compound; symmetry; case; theory; result
Nb4V2Si5; Ibam; (251) surface; r2SCAN meta-GGA; work function 4.22 eV
Ag2BeSnSe4; I-42m; -; HSE06 hybrid DFT; theoretical band gap 0.73 eV
CrHf4N5; R-3m; -; r2SCAN meta-GGA; "ratio of the second-greatest to the greatest of the three principal plasma energies 1; share of sunlight that a flat surface absorbs 24 %; transmittance of daylight through a film 10 nm thick 58 %; plasmonic quality −ε1/ε2 at 633 nm 2.71; reflectance at 633 nm 86 %; contrast of the reflectance between polarisations at 633 nm 2 points"
AgSbSe; Pmn2₁, no. 31; -; r2SCAN meta-GGA; volume 25.3 Å³ per atom
silver molybdate; Fd3̄m, no. 227; -; DD-r2SCANH with spin-orbit coupling; excess of the least direct gap over the band gap by DD-r2SCANH 0.00 eV
Hf₂AlC MAX phase; P6₃/mmc, no. 194; -; linear response in r2SCAN; electron-phonon coupling λ 0.24
Ca₃AlAs₃; Pnma, no. 62; temperature: 300; HSE06 hybrid DFT; lattice thermal conductivity along c at 300 K by the Boltzmann equation in HSE06 1.45 W/(m K)
strontium tetraborate; Pmn2₁, no. 31; (1 1 0) surface; r2SCAN meta-GGA; surface energy 1.09 J/m²
Er₂ZnGe₃; Pnma, no. 62; -; r2SCAN meta-GGA; formation energy -0.71 eV per atom
Ta₄AlC₃ MAX phase; -; -; r2SCAN, from the Fermi surface; mean plasma frequency 3.56 eV
Sb3Se2; C2/m; (001) surface; r2SCAN+rVV10; surface energy 0.27 J/m²
BaSr₁₁Al₄O₁₆F₄; P422, no. 89; -; r2SCAN+rVV10; formation energy -3.42 eV per atom
LaRuSi₃; I4mm, no. 107; -; isotropic Eliashberg theory in PBEsol; superconducting temperature by isotropic Eliashberg theory 0.5 K
magnesium zirconate; R3c, no. 161; -; DD-r2SCANH with spin-orbit coupling; excess of the least direct gap over the band gap by DD-r2SCANH 0.00 eV
Hf₂ZrN; P6₃/mmc, no. 194; -; anisotropic Eliashberg theory in PBEsol; superconducting temperature by anisotropic Eliashberg theory 16.3 K
CsCl-type CaCd; -; -; r2SCAN, from the optical spectrum; plasma energy of the free electrons 6.48 eV